We ran HSE06 on r2SCAN geometries on an In atom (neighbours O at 2.02, 2.02, 2.10 and 2.21 Å; H at 2.12 Å; nearest metal Zn at 2.93 Å; 2.12 Å from the defect) at an O vacancy holding two H (charge +1; as two H on metals; the missing O was bonded to 2 In, 1 Ga and 1 Zn; nearest metals In at 2.1 Å, Zn at 2.2 Å, Ga at 2.3 Å, In at 2.7 Å and Zn at 3.1 Å) in am-InGaZnO₄ (remark: a learned potential made the glass; the structure isn't a minimum in HSE06; this form is never the stable one in HSE06) and found that its net s spin on the atom (in its PAW sphere) is -0.006 electrons, its net p spin on the atom (in its PAW sphere) is -0.003 electrons and its net d spin on the atom (in its PAW sphere) is 0.007 electrons.